First-principles data

- triclinic SrW₂O₇ (P1̄): r2SCAN meta-GGA net moment 0.00 μB per atom
- Lu2RuO5 (P42/m): r2SCAN meta-GGA (remark: the magnetic order is undecided) net moment 0.12 μB per atom
- tetragonal SnSiO₄ (P4̄2₁m): r2SCAN+rVV10 net moment 0.00 μB per atom
- FeCuC (P-3m1): r2SCAN meta-GGA (remark: the magnetic order is undecided) net moment 0.91 μB per atom
- LaFe2SbO6 (Cmc21): r2SCAN meta-GGA net moment 0.00 μB per atom
- tetragonal FeV₂O₄ (I4₁/amd): r2SCANh net moment 0.00 μB per atom [measured: FeV2O4 (spinel, Fd-3m): saturation moment per atom 0.151 μB]
- monoclinic Ti₅MoC₆ (C2/m): r2SCAN meta-GGA net moment 0.00 μB per atom
- orthorhombic FeNbTe₂ (Pmna): GGA-PBEsol (remark: the magnetic order is undecided) net moment 0.41 μB per atom
- tetragonal Ca₂La₂O₅ (I4/mmm): r2SCAN meta-GGA net moment 0.00 μB per atom
- orthorhombic NiCo₂S₆ (Pbca): r2SCAN meta-GGA (remark: the magnetic order is undecided) net moment 0.22 μB per atom
- monoclinic Sr₆Ge (P2₁/m): r2SCAN meta-GGA net moment 0.01 μB per atom
- hexagonal Nb₃C₂N (P6₃/mmc): r2SCAN meta-GGA net moment 0.00 μB per atom
- rhombohedral MgZrAs₂Se₆ (R3): r2SCAN+rVV10 net moment 0.00 μB per atom
- Tl4HgPdSe4 (I-4): r2SCAN+rVV10 net moment 0.00 μB per atom
- BaZr2F10 (C2/c): r2SCAN meta-GGA net moment 0.00 μB per atom
- Sc3WN5 (P-1): r2SCAN meta-GGA net moment 0.00 μB per atom
- monoclinic MgNiO(BO₃) (P2₁/c): r2SCAN+U net moment 0.00 μB per atom
- monoclinic Cu₃CdSbS₅ (P2₁): r2SCAN+rVV10 net moment 0.00 μB per atom
- trigonal Ni₂WO₆ (P3̄): r2SCAN+U net moment 0.11 μB per atom
- orthorhombic SeO₂ (Ama2): r2SCAN+rVV10 net moment 0.00 μB per atom
- MgB2C6 (Cmce): r2SCAN meta-GGA net moment 0.00 μB per atom
- trigonal AlCr₂Te₄ (P3̄m1): r2SCAN meta-GGA net moment 1.00 μB per atom
- BaAgTe2 (C2/c): r2SCAN meta-GGA net moment 0.00 μB per atom
- monoclinic Na₆Li₂Co₅MnW₆O₂₈ (Cm): HSE06 hybrid DFT (remark: the magnetic order is undecided) net moment 0.04 μB per atom